Calculated properties

Within r2SCAN meta-GGA, an interstitial Ga in organosilicate glass (SiCOH) where methyl groups number one-third of the Si atoms (q = 0, ensemble mean over amorphous models, lowest-energy site in each) (remark: not checked against measurements; the glass is a bond-switching model) is found to have a solution energy (against bulk Ga) of 2.55 eV and a solution energy (against a free Ga atom) of -0.29 eV.
Within RPBE on rescaled r²SCAN geometries, F trapped at a vacancy of Sc in scandium trialuminide (Al3Sc) [#221] (F uptake from HF with H2 evolution, at a site bordered by 3 Al, counting the cost of creating the vacancy by moving one Sc to its elemental phase) (remark: not checked against measurements) is found to have a solution energy (without zero-point energy) of 2.36 eV and a solution energy (with zero-point energy from r2SCAN) of 2.30 eV.